Computed values

HSE06 on r2SCAN geometries run on a-In–Ga–Zn–O with cation ratio In:Ga:Zn = 4:1:1, O atom (bonded to 3 In and 1 Ga; 3.12 Å from the defect) at an O vacancy holding one H (charge -1; as H on metal; the missing O was bonded to 3 In and 1 Zn; nearest metals Ga at 1.7 Å, In at 1.7 Å, In at 2.5 Å, In at 2.9 Å and Zn at 3.2 Å) (remark: such values missed their lab check; a learned potential made the glass; metals trap two of the electrons, and in HSE06 such forms are almost never as stable as charge +1; the sign means little, as η is near 1) finished: quadrupole coupling C_Q of ¹⁷O = 2.68 MHz
rev-vdW-DF2//r2SCAN+rVV10 run on fluorinated β-Ga2O3 (010) surface with an F coverage of 11.6 nm⁻², ligand transfer F* + SnCl4 → Cl* + SnFCl3, which hands Cl to a top Ga atom (originally bonded to 3 F and 2 O), 1.37 nm² supercell (remark: r2SCAN+rVV10 missed its lab check on barriers; a higher saddle may lie on the way; a lower path may exist; the barrier may be largely the molecule's release from another site; the surface is metastable, as it has a lower form) finished: activation barrier (from the adsorbed state) = 0.64 eV, transition-state energy (relative to the separated reactants) = -0.44 eV, reverse barrier (from the adsorbed products) = 0.68 eV, overall barrier (largest rise from any state to a later one, desorption included) = 1.06 eV
r2SCAN+rVV10 run on vacuum-separated Hf0.5Zr0.5O2 (100) slab containing 6 cation planes and constructed from the nonpolar orthorhombic structure (space group Pbcn), indexed using lattice parameters 4.9, 5.7 and 5.2 Å, alternating planes of hafnium and zirconium, uptake of 1 H2O per 30 Å² cell on each face (remark: not checked against measurements) finished: polar displacement of the cations relative to the anions in the film's middle (in-plane magnitude) = 0.023 Å, polar displacement of the cations relative to the anions in the film's middle (out-of-plane magnitude) = 0.000 Å
PBE0-D3(BJ)//ωB97X-D3(BJ) run on gaseous CoCp⁺, quartet, cation of: (cyclopentadienyl)cobalt (remark: the doublet is spin-contaminated, so the true gap may differ much) finished: electronic energy of the doublet relative to the quartet = 0.54 eV
DD-r2SCAN run on cubic yttrium oxide, fluorine-on-oxygen substitution adjacent to a missing yttrium atom, lowest-energy structure taken separately for each charge (remark: not checked against measurements) finished: lowest principal value of the elastic dipole (positive if it expands the crystal) (charge -2, Fermi level at the valence band top) = 5.6 eV, middle principal value of the elastic dipole (positive if it expands the crystal) (charge -2, Fermi level at the valence band top) = 7.8 eV, highest principal value of the elastic dipole (positive if it expands the crystal) (charge -2, Fermi level at the valence band top) = 17.3 eV
binary-encounter-Bethe (BEB) theory on Hartree-Fock orbitals with an ωB97M-V threshold run on gaseous VI, name: vanadium monoiodide (remark: not checked against measurements; its ionization threshold is unsure; Hartree-Fock's electronic state may differ from DFT's) finished: peak total electron-impact ionization cross section = 9.97 Å², electron energy at the peak of the ionization cross section = 50 eV
r2SCAN+rVV10 run on Al (single atom) / free-standing pristine 1L 1T-PtS2, at its most stable site finished: distance from the sheet's mid-plane = 0.80 Å, Bader charge of Al = 2.33 e, Hirshfeld moment of Al = 0.01 μB, net spin moment = 1 μB, shortest Al-S distance = 2.26 Å, shortest Al-Pt distance = 2.36 Å
r2SCAN ΔSCF on r2SCAN+rVV10 geometries run on clean α-Al2O3(0001), Cl atom (bonded to Al, and to Al of the surface; one of 3 alike) of intact adsorbed AlCl3, surface coverage 0.73 nm⁻² (remark: its lab check passed, but had no case like this) finished: core-level Cl 2p3/2 binding energy (from the vacuum level of the adsorbate-free surface, calibrated to one measured line) = 204.99 eV
HISS run on O interstitial in amorphous InGaZnO4, site-averaged (remark: a learned potential made the glass; not checked against measurements, and a related check on crystals missed) finished: transition level below conduction band (0/-2) = 1.44 eV, transition level above valence band (0/-2) = 1.95 eV
harmonic transition-state theory on r2SCAN+rVV10//rev-vdW-DF2 run on reaction Al(CH3CH(CH2)CH3)2(Cp)* → Al(CH3CH(CH2)CH3)2* + (Cp)* on Al-terminated θ-CuAl2(001) (remark: the same calculation in rev-vdW-DF2 missed its lab check on barriers; an earlier saddle may be higher; no saddle was found on the path) finished: log10 of the forward rate constant in s⁻¹ (200 °C) = 12.6, log10 of the forward rate constant in s⁻¹ (300 °C) = 12.7, log10 of the forward rate constant in s⁻¹ (400 °C) = 12.8, log10 of the backward rate constant in s⁻¹ (300 °C, per site at unit coverages) = 9.4, log10 of the reaction probability per collision from the gas (300 °C) = 0.0
HSE06 ΔSCF on r2SCAN+rVV10 geometries run on α-cristobalite SiO2(101) slab with single (Q3) silanols at a coverage of 4.9 nm⁻², C atom (in C9H23HfN3; bonded to 2 H, N and C; one of 2 alike) of the adsorbed product of the step O-Hf(NEtMe)3* + H → O-Hf(NEtMe)2(NMeCHMe)* + H2 (earlier: Hf(NEtMe)4 binds at O-H and loses NEtMe as HNEtMe), surface coverage 0.61 nm⁻² (remark: not checked against measurements; the product may have lower forms) finished: core-level C 1s binding-energy shift (relative to C bonded to 2 H, N and C in gaseous Hf(NEtMe)4) = -0.32 eV
rev-vdW-DF2 run on free-standing monolayer 2H-MoSe2 (remark: such values missed their lab check) finished: valence band maximum relative to the vacuum level = -5.53 eV
RPBE//r2SCAN+rVV10 run on LaF3(0001) slab, reaction La* + F* + Sn(acac)2(g) → La(acac)* + SnF(acac)(g) at a top La atom (originally bonded to 9 F), 1.33 nm² supercell (remark: not checked against measurements) finished: reaction energy of the ligand's uptake = 0.17 eV
DFT-r2SCAN run on fcc Cu(111)/F (12 atoms/nm²)/fcc Cu(111) interface, stack given from the bottom upwards, close-packed rows parallel, two leads in alignment (remark: this method missed its lab check; an idealized interface) finished: work of separation (at the weakest cut) = 0.87 J/m²
HSE06 ΔSCF on r2SCAN+rVV10 geometries run on clean monoclinic ZrO2(-111) slab, Si atom (in ClH2Si; bonded to 2 H and Cl, and to O of the surface) of reacted SiH2Cl2 (split into ClH2Si (on O and Zr) and Cl (on Zr)), surface coverage 0.75 nm⁻² (remark: its lab check passed, but had no case like this; other products may be lower) finished: core-level Si 2p3/2 binding energy (from the vacuum level of the adsorbate-free surface, calibrated to one measured line) = 107.36 eV
r2SCAN+rVV10 run on o-HfO2 (Pca2₁, polar), (111) film, -3% biaxial strain, homogeneous switching via Pbcm with O crossing the cation planes finished: volume per cation site (at the transition state) = 31.40 Å³, calculated band gap (at the transition state) = 5.04 eV
HSE06 (relaxed in HSE06) run on Cl_O in amorphous In-Ga-Zn-O (In:Ga:Zn = 3:2:1), averaged over sites, Fermi level at EC, chemical potentials from ½Cl2 and ½O2 (remark: a learned potential made the glass; not checked against measurements; some of its traps are shallow in r2SCAN, and may ionise in a larger cell) finished: formation energy (charge -1) = 3.60 eV
ωB97M-V without VV10//ωB97X-D3(BJ) run on gaseous InH3, name: indium trihydride finished: dipole moment = 0.01 D
B3LYP-D4/C-PCM run on the aqueous cleavage of the Si-N bond of SiF3-N(SiH3)2 (a cluster model of silicon nitride) by water (helped by H3PO4), 3 further explicit waters, etchant at 1 mol/L, associative path (remark: this method missed its lab check; a lower path may exist; ωB97M-V's Si-N barriers are far below those from measured etch rates) finished: Gibbs energy rise at 25 °C (between the two points that set ωB97M-V's barrier) = 32.7 kJ/mol
r2SCAN+rVV10//rev-vdW-DF2 run on loss of a C atom from CH2CC* to the Ru(0001) surface, leaving CH2C* + C* (remark: not checked against measurements) finished: reaction energy (each species adsorbed separately) = -0.69 eV
HSE06 + a hydrogenic model with r2SCAN's band mass run on γ-indium monoselenide (R3m), magnesium interstitial (remark: a lower state may be missing; this method missed its lab check) finished: transition level above valence band (+2/+1) = 1.08 eV, transition level below conduction band (+2/+1) = 0.08 eV
ωB97M-V//ωB97X-D3(BJ) run on gas-phase fragmentation of the CClBr2⁻ anion to CClBr⁻ and atomic bromine (remark: not checked against measurements) finished: dissociation energy at 0 K = 2.66 eV
DD-RSH-CAM run on zincite (zinc oxide), boron-on-zinc substitution finished: distance from the B atom to its nearest neighbour, O (charge +1) = 1.52 Å, displacement of the B atom from the lattice site (charge +1) = 0.01 Å
r2SCAN+rVV10 run on hydrogen-passivated (2×1) reconstruction of the silicon (001) surface, outside the reaction site, reaction SiH4(g) → SiH3* + H* (dissociative adsorption; SiH3 goes to the Ge atom and H to the Si atom) at the two atoms of one dimer (bare Si and bare Ge), 2.36 nm² supercell (remark: this method missed its lab check on barriers) finished: activation barrier (from the adsorbed state) = 0.28 eV, transition-state energy (relative to the separated reactants) = -0.08 eV, reverse barrier = 2.05 eV, overall barrier (largest rise from any state to a later one) = 0.28 eV
optB86b-vdW run on antiparallel (AP) bilayer PtSe2 at 50% of the sliding displacement from AbC/AcB to AbC/BaC, compressive normal stress of 1 GPa across the layers, letters run bottom to top, capital letters denote anions (remark: not checked against measurements; sensitive to the choice of valence shells) finished: energy (enthalpy) relative to AbC AcB stacking = 40.78 meV per unit cell, interlayer spacing between the facing atomic planes = 2.822 Å
HSE06 on r2SCAN geometries run on niobium nitride (P-6m2), W_i diffusion (remark: not checked against measurements; a lower path may be missing; a hybrid on so coarse a k-mesh is unreliable in a metal) finished: migration barrier (along [001]) = 2.69 eV
harmonic transition-state theory on optB88-vdW//rev-vdW-DF2 run on SiF_ads + H_ads -> HF_ads + Si_ads on t-MoSi2(112) (Si-terminated) (remark: the same calculation in rev-vdW-DF2 missed its lab check on barriers; the surface itself rearranges) finished: log10 of the forward rate constant in s⁻¹ (200 °C, per site at unit coverages) = -7.6, log10 of the forward rate constant in s⁻¹ (300 °C, per site at unit coverages) = -3.9, log10 of the forward rate constant in s⁻¹ (400 °C, per site at unit coverages) = -1.3
HSE06+rVV10 on r2SCAN+rVV10 geometries run on single Hf atom on freestanding pristine hexagonal bilayer SiO2 (remark: not checked against measurements; a trap on the path costs more to leave; assumes that the spin changes freely) finished: barrier to pass through the sheet from where it lands = 2.29 eV
HSE06 + Boltzmann transport with a constant mean free path run on TiNi2Cu (Pmmn), r2SCAN cell and atomic positions, with b > c > a (remark: not checked against measurements) finished: transverse orbital magnetoresistance Δρ/ρ (averaged over three axes, with field times mean free path at 100 T nm) = 0.60 %, transverse orbital magnetoresistance Δρ/ρ (averaged over three axes, with field times mean free path at 1000 T nm) = 26 %, longitudinal orbital magnetoresistance Δρ/ρ (averaged over three axes, with field times mean free path at 100 T nm) = 0.25 %, longitudinal orbital magnetoresistance Δρ/ρ (averaged over three axes, with field times mean free path at 1000 T nm) = 6.7 %
RPBE//rev-vdW-DF2 run on reaction CoCp(CO)2* → CoCp(CO)* + CO* on Co/Si-terminated CoSi(100) finished: activation barrier from the adsorbed reactant = 0.53 eV, energy of the transition state relative to the gas-phase reactant = -0.26 eV
PBEsol on rescaled r2SCAN geometries run on TaN (P-6m2), free-standing 0.46 nm diameter [10-10] nanowire, 8 atoms per repeat, as Ta4N4 (remark: partly reconstructed from the ideal cut) finished: density of states at the Fermi level (broadened, with the Fermi level inside its gap) = 0.000 states/(eV atom)
PBE0-D3(BJ)//ωB97X-D3(BJ) run on gas-phase ion-pair formation e⁻ + EtC≡CEt → CH3CH2CCCH2CH2⁺ (rearranged) + H⁻ + e⁻, parent molecule: 3-hexyne (remark: not checked against measurements) finished: thermochemical threshold energy at 0 K = 10.05 eV